{"compound": "tetragonal scandium indium aluminum nitride (Sc2InAlN4)", "space_group": "P4mm", "system": "(1 1 0) surface, thickness t = 4.5 Å", "method": "r2SCAN", "specific surface energy [J/m²]": 1.06}
{"compound": "rhombohedral platinum palladium silver boride (PtPdAgB)", "space_group": "R3m", "system": "(11-20) surface, thickness t = 7.7 Å", "method": "BLYP", "remark": "doubtful: it includes the strain energy of another functional's geometry", "specific surface energy [J/m²]": 0.92}
{"compound": "hexagonal potassium copper telluride (KCuTe)", "space_group": "P63/mmc", "system": "(11-20) surface, thickness t = 4.4 Å", "method": "HSE12s", "remark": "doubtful: it includes the strain energy of another functional's geometry", "specific surface energy [J/m²]": 0.31}
{"compound": "(1 0 0)-oriented tetragonal In2Ga2BAs5 surface", "space_group": "I-4m2", "system": "thickness t = 4.0 Å", "method": "r2SCAN+D3(BJ)", "specific surface energy [J/m²]": 0.61}
{"compound": "ScSeS", "space_group": "P-1", "system": "(100) surface, 11.2 Å film", "method": "PBEsol", "specific surface energy [J/m²]": 0.62}
{"compound": "(11-20)-oriented zeta-Ti4N3 surface", "system": "thickness t = 5.9 Å", "method": "HSE06", "remark": "doubtful: it includes the strain energy of another functional's geometry", "specific surface energy [J/m²]": 2.91}
{"compound": "tetragonal Ta4Cr intermetallic", "space_group": "I4/m", "system": "(1 0 0) surface, thickness t = 3.6 Å", "method": "SCAN+rVV10", "remark": "doubtful: it includes the strain energy of another functional's geometry", "specific surface energy [J/m²]": 2.70}
{"compound": "orthorhombic MgRuGa intermetallic", "space_group": "Amm2", "system": "(1 0 0) surface, thickness t = 10.5 Å", "method": "LDA", "remark": "doubtful: it includes the strain energy of another functional's geometry", "specific surface energy [J/m²]": 1.51}